{"compound": "Si vacancy near the interface of SiO2 on Si(001) under 1.5% biaxial compression", "system": "7.7 Å on the Si side of interface 1, site bonded to 4 Si atoms", "method": "TASK", "remark": "one site in one model; the same calculation in HSE06 missed its lab check", "defect level (0/-1) above E_V of silicon [eV]": 0.31, "defect level (-1/-2) above E_V of silicon [eV]": 0.68}